MoCrCo2 [No. 225] / r2SCAN + spin-orbit coupling / orbital magnetic moment of molybdenum with spins along the a axis -0.011 μB / orbital magnetic moment of chromium with spins along the a axis -0.019 μB / orbital magnetic moment of cobalt with spins along the a axis 0.047 μB
Ir3Ge4 [C2/m] / DFT (r2SCAN) / 11 component of the elastic stiffness tensor in Voigt notation 221 GPa / 12 component of the elastic stiffness tensor in Voigt notation 113 GPa / 13 component of the elastic stiffness tensor in Voigt notation 80.0 GPa / 22 component of the elastic stiffness tensor in Voigt notation 173 GPa / 23 component of the elastic stiffness tensor in Voigt notation 152 GPa / 33 component of the elastic stiffness tensor in Voigt notation 242 GPa
La6Cu2Au [Immm] / DFT (r2SCAN) / Au 5d electron count per atom (filled states) 9.5 / normalized first moment of the occupied Au 5d projected density of states about EF -4.86 eV
NaV3O6(SO4)2 [No. 155] / DFT (r2SCAN) / energy above the ground-state hull 43 meV atom⁻¹ / atomisation energy per atom 5.04 eV/atom / volumetric mass density 3.14 g cm⁻³